Simulation summary

clean Cu(111) surface, reaction AlMe3 → C3H8Al* + H* (by C-H scission; AlMe3 = trimethylaluminium) at a full inhibitor layer of butanethiol (bound by BuSH → C4H9S* + ½ H2; 6.1 per nm²), less one molecule per cell,, 1.48 nm² supercell, gas pressure 10 Pa by transition-state theory on optB88-vdW//r2SCAN+rVV10 (remark: not checked against measurements; an unconfirmed saddle; with estimated vibrations) → Arrhenius activation energy of the reaction from the adsorbed state (250 °C) 1.26 eV, log10 of the rate constant of the reaction from the adsorbed state in s⁻¹ (250 °C) 0.8, log10 of the reverse rate constant in s⁻¹ (250 °C) 5.3, log10 of the reaction probability per collision (250 °C) -11.3
InGaZnO4 (P2/m), F on O's site next to Li on Zn's site, Ga and Zn ordered in rows, charge +2, spin 1, on the O site with 3 In and 1 Zn at a mean 2.12 Å, about C1 symmetry, nucleus: Li with 4 O at 1.87 to 2.11 Å and 1 F at 2.04 Å, part of the defect, 1.96 Å from the atom with the most spin by HSE06 → isotropic ⁷Li hyperfine coupling a -2.77 MHz, axial ⁷Li hyperfine coupling b (A∥ = a + 2b) 1.53 MHz, quadrupole coupling eQVzz/h of ⁷Li 0.13 MHz, net spin on the atom (in its Voronoi cell) -0.008 electrons, net s spin on the atom (in its PAW sphere) -0.001 electrons, net p spin on the atom (in its PAW sphere) -0.001 electrons